rock-salt YS [Fm-3m, no. 225] by r²SCAN+rVV10 → longitudinal sound speed c_l 5.94 km s⁻¹, v_T 3.21 km s⁻¹, Θ_D 366 K [measured: longitudinal speed of sound = 5794 m/s (NaCl type, polycrystal), transverse speed of sound = 3181 m/s (NaCl type, polycrystal), Debye temperature = 370 K (from elastic constants, calculated from measured sound velocities, sound velocity)]
SmCrO3 [Pnma] by LDA → longitudinal sound speed c_l 6.68 km s⁻¹, v_T 3.51 km s⁻¹, Θ_D 528 K